Computed values

Rh2Al8Ge in C2/m by r²SCAN -> calculated band-gap energy 0.00 eV
FeNi4 in I4/m by r²SCAN -> (ρλ)_max (worst transport axis) 8.12 ×10⁻¹⁶ Ω m², current spin polarization 74 %